Simulation summary

* GaAlSb<sub>2</sub>(010) surface (Cm, #8), 11.0 Å film: PBE work function 4.33 eV
* As<sub>2</sub>Te<sub>3</sub> (C2/m, #12), nanosheet, 2 layers: PBEsol+D3 mean electron effective mass 0.07 electron masses